Ti2AlC (P6_3/mmc), one He atom captured by the Al monovacancy by r²SCAN+rVV10 on rescaled r²SCAN geometries (remark: not checked against measurements) => log₁₀ c_v for 50% He trapping at 100 °C (c_v in vacancies per host atom) -25.7, log₁₀ c_v for 50% He trapping at 400 °C (c_v in vacancies per host atom) -14.6, log₁₀ c_v for 50% He trapping at 800 °C (c_v in vacancies per host atom) -9.5